First-principles data

formula	space group	case	theory	calculated band gap Eg [eV]
Zn4InScO7	P63/mmc, No. 194	constrained to the Zn4InGaO7 lattice	DFT (r2SCAN)	1.89